Calculated properties

r2SCAN+rVV10 gives orthorhombic K2CuP (space group Cmcm, no. 63) an energy of formation of -0.43 eV per atom.

r2SCAN predicts that tetragonal LaCu2Ge2 (space group I4/mmm, no. 139) has an energy of formation of -0.60 eV per atom.